DFT results

r²SCAN predicts that BaPtGe2P (#107) has a density of 8.12 g/cm³, a cohesive energy of 4.49 eV/atom and a states at Fermi level of 0.22 per eV per atom.

r²SCAN predicts that Ag2CrO2 (#164) has a density of 7.64 g/cm³, an energy above competing phases of 7 meV/atom, a cohesive energy of 4.31 eV/atom and a states at Fermi level of 0.35 per eV per atom.

r²SCAN predicts that ZrSiSb (#129) has a density of 6.55 g/cm³, an energy above competing phases of 21 meV/atom, a cohesive energy of 4.93 eV/atom and a states at Fermi level of 0.33 per eV per atom.

Measurements on LiMnP (LiMnP type, P4/nmm) find a density of 3.05 g/cm³ (measured density). r²SCAN gives LiMnP (Pnma) a density of 3.37 g/cm³, an energy above competing phases of 14 meV/atom and a cohesive energy of 3.48 eV/atom.

r2SCAN+rVV10 predicts that Sr2CoO2Cl2 (I4/mmm) has a density of 4.58 g/cm³, an energy above competing phases of -10 meV/atom and a cohesive energy of 4.98 eV/atom.

r²SCAN gives LiFe4ScO8 (R3m) a density of 4.45 g/cm³, an energy above competing phases of 81 meV/atom and a cohesive energy of 5.43 eV/atom.

r²SCAN predicts that Li3B2Cl9 (#4) has a density of 1.87 g/cm³, an energy above competing phases of 25 meV/atom and a cohesive energy of 3.56 eV/atom.

r2SCAN+U predicts that Y2CuFeO6 (#14) has a density of 5.93 g/cm³ and an energy above competing phases of 8 meV/atom.

r²SCAN gives Ti2CrSi6 (#17) (ISPIN = 1) a density of 4.44 g/cm³, a cohesive energy of 4.93 eV/atom and a states at Fermi level of 0.361 per eV per atom.

r²SCAN predicts that Be2AlNbN4 (#82) has a density of 4.09 g/cm³, an energy above competing phases of 89 meV/atom and a cohesive energy of 5.78 eV/atom.

r²SCAN predicts that Heusler Ru2TaGa has a density of 12.94 g/cm³, an energy above competing phases of -170 meV/atom, a cohesive energy of 6.48 eV/atom and a states at Fermi level of 0.016 per eV per atom.

In the lab, NaClO3 (P213) shows a density of 2.485 g/cm³ (cubic, single crystal, 298 K). GGA-PBE gives NaClO3 (#198) a density of 2.34 g/cm³ and a cohesive energy of 3.04 eV/atom.

GGA-PBE gives Lu2W3O12 (P-4) a density of 5.00 g/cm³, an energy above competing phases of 84 meV/atom and a cohesive energy of 6.78 eV/atom.

GGA-PBE gives NiP (#36) a density of 5.94 g/cm³, an energy above competing phases of 38 meV/atom, a cohesive energy of 4.55 eV/atom and a states at Fermi level of 0.44 per eV per atom.

GGA-PBE gives CsBi (#152) a density of 5.06 g/cm³, an energy above competing phases of 54 meV/atom and a cohesive energy of 1.97 eV/atom.

GGA-PBE predicts that LaZn3 (#63) has a density of 6.76 g/cm³, an energy above competing phases of 6 meV/atom, a cohesive energy of 2.23 eV/atom and a states at Fermi level of 0.88 per eV per atom.

GGA-PBEsol predicts that LiCaC2N (#8) has a density of 2.32 g/cm³.

Experimentally, SmAlO3 (perovskite, Pnma) has a density of 7.18 g/cm³. GGA-PBE predicts that orthorhombic SmAlO3 (ISPIN = 1) has a density of 6.96 g/cm³.

r²SCAN gives Ba2YCuO4 (#123) a density of 5.31 g/cm³ and a cohesive energy of 5.64 eV/atom.

In the lab, Zr2Al (phase not stated) shows a density of 5.654 g/cm³ (X-ray density). r²SCAN gives Zr2Al (I4/mmm) a density of 5.45 g/cm³, an energy above competing phases of 135 meV/atom, a cohesive energy of 5.26 eV/atom and a states at Fermi level of 0.94 per eV per atom.

In the lab, AgBiTe2 (room-temperature phase, hexagonal) shows a density of 8.3 g/cm³ (298 K, not thermodynamically stable, X-ray). r2SCAN+rVV10 gives AgBiTe2 (#156) a density of 7.32 g/cm³ and a cohesive energy of 2.85 eV/atom.

r²SCAN predicts that Rb2TeO4 (#139) has a density of 5.33 g/cm³, an energy above competing phases of 29 meV/atom and a cohesive energy of 3.65 eV/atom.

r²SCAN predicts that ZrTaTc2 (#225) has a density of 11.66 g/cm³, an energy above competing phases of 6 meV/atom, a cohesive energy of 7.01 eV/atom and a states at Fermi level of 0.75 per eV per atom.

r²SCAN predicts that CoCr3S6 (R-3) has a density of 4.13 g/cm³, an energy above competing phases of 54 meV/atom and a cohesive energy of 4.16 eV/atom.